We ran r²SCAN on RhGeTe (P2_1/c) and found that its elastic constant (C11) is 211 GPa, its elastic constant (C12) is 64.6 GPa, its elastic constant (C13) is 66.3 GPa, its elastic constant (C22) is 265 GPa, its elastic constant (C23) is 62.0 GPa and its elastic constant (C33) is 206 GPa.
When Nb5Mo4Pt (P4/mmm) is calculated with r²SCAN, the elastic constant (C11) is 360 GPa, the elastic constant (C12) is 169 GPa, the elastic constant (C13) is 148 GPa, the elastic constant (C33) is 380 GPa, the elastic constant (C44) is 52.1 GPa and the elastic constant (C66) is 56.0 GPa.
We ran r2SCAN+U on ZnFe(CO3)2 (P-1) and found that its elastic constant (C24) is 14.9 GPa, its elastic constant (C25) is 0.0 GPa, its elastic constant (C26) is 8.1 GPa, its elastic constant (C34) is -2.5 GPa, its elastic constant (C35) is -1.2 GPa and its elastic constant (C36) is 1.2 GPa.
When YRu2As2 (I4/mmm) is calculated with r²SCAN, the elastic constant (C11) is 256 GPa, the elastic constant (C12) is 124 GPa, the elastic constant (C13) is 92.8 GPa, the elastic constant (C33) is 210 GPa, the elastic constant (C44) is 56.5 GPa and the elastic constant (C66) is 110 GPa.
When BaZnP2O7 (P-1) is calculated with r²SCAN, the elastic constant (C45) is 4.4 GPa, the elastic constant (C46) is 3.6 GPa and the elastic constant (C56) is -1.8 GPa.
When SrGa2Sn4 (Cmmm) is calculated with r²SCAN (remark: elastically unstable), the elastic constant (C44) is -1.2 GPa, the elastic constant (C55) is 29.7 GPa and the elastic constant (C66) is -0.3 GPa.
We ran r2SCAN+rVV10 on AgCd2GaTe4 (I-42m) and found that its elastic constant (C11) is 58.3 GPa, its elastic constant (C12) is 38.7 GPa, its elastic constant (C13) is 39.6 GPa, its elastic constant (C33) is 56.5 GPa, its elastic constant (C44) is 21.1 GPa and its elastic constant (C66) is 21.3 GPa.
We ran r²SCAN on CoNi5 (C2/m) and found that its elastic constant (C44) is 61.7 GPa, its elastic constant (C55) is 136 GPa, its elastic constant (C66) is 142 GPa, its elastic constant (C15) is -33.6 GPa, its elastic constant (C25) is 19.5 GPa and its elastic constant (C35) is 12.2 GPa.
We ran r²SCAN on CsLuP2O7 (P21/c) and found that its elastic constant (C46) is -1.5 GPa.
When Pd5Se2 (C2/c) is calculated with r²SCAN, the elastic constant (C46) is 3.4 GPa.
When Nb4VNi4P4 (I4/m) is calculated with r²SCAN, the elastic constant (C11) is 362 GPa, the elastic constant (C12) is 152 GPa, the elastic constant (C13) is 163 GPa, the elastic constant (C33) is 388 GPa, the elastic constant (C44) is 137 GPa and the elastic constant (C66) is 117 GPa.
When AgCrF6 (P-1) is calculated with r2SCAN+U, the elastic constant (C45) is -1.1 GPa, the elastic constant (C46) is -7.4 GPa and the elastic constant (C56) is -15.0 GPa.
When CuC2S2O6F6 (P-1) is calculated with r2SCAN+rVV10, the elastic constant (C44) is 10.9 GPa, the elastic constant (C55) is 5.3 GPa, the elastic constant (C66) is 15.4 GPa, the elastic constant (C14) is -0.4 GPa, the elastic constant (C15) is 0.5 GPa and the elastic constant (C16) is 1.9 GPa.
We ran r²SCAN on ErPt3Al5 (Pnma) and found that its elastic constant (C11) is 196 GPa, its elastic constant (C12) is 113 GPa, its elastic constant (C13) is 120 GPa, its elastic constant (C22) is 224 GPa, its elastic constant (C23) is 106 GPa and its elastic constant (C33) is 203 GPa.
We ran r²SCAN on Ag8Sb5As3S16 (P1) and found that its elastic constant (C24) is -7.1 GPa, its elastic constant (C25) is -0.5 GPa, its elastic constant (C26) is 0.2 GPa, its elastic constant (C34) is -8.8 GPa, its elastic constant (C35) is 0.8 GPa and its elastic constant (C36) is 0.4 GPa.
We ran r²SCAN on Ca2Pt2In3Ga (Cm) and found that its elastic constant (C44) is 61.1 GPa, its elastic constant (C55) is 34.8 GPa, its elastic constant (C66) is 30.0 GPa, its elastic constant (C15) is -3.7 GPa, its elastic constant (C25) is 1.6 GPa and its elastic constant (C35) is -3.7 GPa.
We ran r²SCAN on ScTaPd2Sn2 (Pmn21) and found that its elastic constant (C44) is 68.8 GPa, its elastic constant (C55) is 68.8 GPa and its elastic constant (C66) is 46.5 GPa.
When Ag4Zn3Al2 (P-1) is calculated with r²SCAN, the elastic constant (C45) is 5.6 GPa, the elastic constant (C46) is -8.9 GPa and the elastic constant (C56) is 1.1 GPa.
When Sc6Pt5Ag (Immm) is calculated with r²SCAN, the elastic constant (C44) is 49.3 GPa, the elastic constant (C55) is 20.3 GPa and the elastic constant (C66) is 50.7 GPa.
When PdSnGe (F-43m) is calculated with r²SCAN, the elastic constant (C11) is 121 GPa, the elastic constant (C12) is 89.3 GPa and the elastic constant (C44) is 17.2 GPa.
When HgSbAs (P3m1) is calculated with r2SCAN+rVV10, the elastic constant (C11) is 76.1 GPa, the elastic constant (C12) is 17.1 GPa, the elastic constant (C13) is 24.9 GPa, the elastic constant (C33) is 37.7 GPa, the elastic constant (C44) is 15.0 GPa and the elastic constant (C14) is -13.8 GPa.
We ran r²SCAN on CuB2S4O16 (P-1) and found that its elastic constant (C44) is 50.1 GPa, its elastic constant (C55) is 18.6 GPa, its elastic constant (C66) is 11.9 GPa, its elastic constant (C14) is -5.8 GPa, its elastic constant (C15) is -2.4 GPa and its elastic constant (C16) is -2.6 GPa.
When Zn2TeF8 (C2/m) is calculated with r²SCAN, the elastic constant (C44) is 23.8 GPa, the elastic constant (C55) is 15.4 GPa, the elastic constant (C66) is 16.9 GPa, the elastic constant (C15) is -19.4 GPa, the elastic constant (C25) is 0.5 GPa and the elastic constant (C35) is -4.0 GPa.
When Rb2(NH3)2C2 (C2/m) is calculated with r²SCAN, the elastic constant (C11) is 19.4 GPa, the elastic constant (C12) is 20.2 GPa, the elastic constant (C13) is 12.0 GPa, the elastic constant (C22) is 36.0 GPa, the elastic constant (C23) is 13.8 GPa and the elastic constant (C33) is 40.2 GPa.